We ran DD-r²SCAN on an O-site vacancy in rhombohedral perovskite AlLaO3 (total magnetic moment 1 μB for q = +1 and 0 μB for q = 0) and found that its (+1/0) thermodynamic transition level above the valence band edge is 4.48 eV and its (+1/0) thermodynamic transition level below the conduction band edge is 1.76 eV. We ran HSE06 on Nb on the Mg site in periclase (MgO) (charge +2, spin 1/2, about D4h symmetry, nucleus: Nb with 6 O at 2.00 to 2.09 Å, part of the defect and with the most spin) (remark: transition-metal guests' couplings missed their lab check; much of the isotropic part may be the PAW potential's error; the PAW potential put a test molecule's isotropic part far off; the orbital term is left out, and may be large) and found that its smallest-magnitude principal value of the ⁹³Nb hyperfine tensor is -154 MHz, its intermediate-magnitude principal value of the ⁹³Nb hyperfine tensor is -154 MHz, its largest-magnitude principal value of the ⁹³Nb hyperfine tensor is -476 MHz and its core-polarization contribution to the ⁹³Nb isotropic hyperfine coupling constant is -48.7 MHz. When Co on In's site in bixbyite In2O3 (Ia-3) (S6-symmetric In site, charge +1, 1 unpaired electron, no free-carrier scattering) is calculated with HSE06 (partly with r²SCAN force constants) + T-matrix and Boltzmann transport (remark: the same calculation in r2SCAN missed its lab check on dopants that give free carriers; the defect's scattering is probably a little low; leaves out scattering by the defect's spin or reorientation; the change in the bonds probably reaches beyond the atoms calculated), the defect density threshold for 10% suppression of κ_ph at T = 300 K is 1.9e+20 cm^-3. We ran HSE06 on r²SCAN geometries on Si (Fd-3m) with Zn on 3.12% of the Si sites (1.5×10²¹ cm⁻³) (periodic array of neutral dopants, at the undoped r2SCAN lattice, no spin-orbit coupling) (remark: this method missed its lab check) and found that its theoretical band gap change of the undoped host at the same hole concentration in a jellium background is 0.006 eV, its m*_h,opt of the undoped host at matched carrier density with jellium compensation is 0.429 m_e and its unscreened plasma energy of the pristine host with as many holes and a uniform compensating background charge is 3.16 eV.